| Compound | Symmetry | Case | Method | Remark | Result |
|---|---|---|---|---|---|
| VSe2 | P-3m1, No. 164 | 2D sheet, 4L | PBE+D3(BJ) | - | calculated band gap 0.00 eV |
| In3Ga3Se2Te4 | Cm, No. 8 | 2D sheet, 2L | PBE+D3(BJ) | - | cleavage energy 0.31 J/m² |
| Fe2AsI | - | 2D sheet | LDA | doubtful | work function 5.31 eV |
| Ti2HfCN2 | Imm2 | (010) surface, 8.7 Å film | PBEsol | - | density of states within about 0.2 eV of the Fermi level 0.281 states/eV per atom |
| Ta2NbC3 | P-3m1, No. 164 | (10-10) slab, 5.4 Å slab | LDA | - | density of states within about 0.2 eV of the Fermi level 0.381 states/eV per atom |
| ordered AlP0.5Sb0.5 | R3m, No. 160 | (11-20) slab, 16.6 Å slab | PBE | - | mean distance to the nearest neighbour 2.452 Å; distance between the film's outermost nuclei 15.65 Å; shortest distance between two atoms 2.340 Å |
| TiTaSi4 | C2, No. 5 | - | PBEsol | - | density of states within about 0.4 eV of the Fermi level 0.404 states/eV per atom |
| InGaAlPAs2 | Pm, No. 6 | - | rSCAN | doubtful: it includes the strain energy of another functional's geometry | formation energy -0.50 eV per atom |